DFT results

We ran r2SCAN on tetragonal Sc2Ni3P4 (1 1 2) (P-4m2, #115) (nonmagnetic calculation) and found that its work function φ is 4.34 eV.
When tetragonal Pd3Te (1 1 0) (I-4, #82) is calculated with r2SCAN+rVV10, the surface energy per unit area is 0.92 J/m^2.